Computed values

Crystal; Space group; Case; Method; Mean distance to the closest neighbouring atom [Å]; Height difference between the highest and lowest nuclei in the film [Å]; Closest atom–atom distance [Å]
V8Au; I4/mmm; (110) surface, 18.8 Å film; r²SCAN; 2.539; 17.00; 2.443